Calculations on La2AgAu3Ge4 in P-4m2 with DFT (r2SCAN) yield a total DOS at the Fermi energy calculated with SOC of 0.29 per eV per atom. Calculations on HfNb2Ga in Cmcm with DFT (r2SCAN) yield a total DOS at the Fermi energy calculated with SOC of 0.81 per eV per atom. Calculations on LaPt₂Si₂ in P4/nmm with DFT (r2SCAN) yield a total DOS at the Fermi energy calculated with SOC of 0.48 per eV per atom and an E_coh with spin-orbit coupling of 5.87 eV atom⁻¹. With DFT (r2SCAN), we obtain for PtAu₈ in I4/mmm a total DOS at the Fermi energy calculated with SOC of 0.29 per eV per atom.